| Crystal | System | Functional | Number of nitrogen vacancies remaining | Number of silicon vacancies remaining | Final N_int + N_off-site + N_antisite | Like-atom replacement count | Distance between the initial and final positions of the primary knock-on atom (PKA) [angstrom] |
|---|---|---|---|---|---|---|---|
| Si3N4 | N PKA, β-Si3N4 lattice, site on a triad axis, 3-fold coordinated by Si, cell size 182 atoms, temperature 0 K, knock-on ca. 3° off a neighbour-to-site bond vector, aimed 58° off a bonded neighbour, inclined 92° to the c direction, N atom at a lateral offset of 1.2 Å and a forward distance of 2.5 Å, one event with 17.2 eV transferred to the struck atom | r²SCAN molecular dynamics | 1 | 0.00 | 2 | 1 | 3.0 |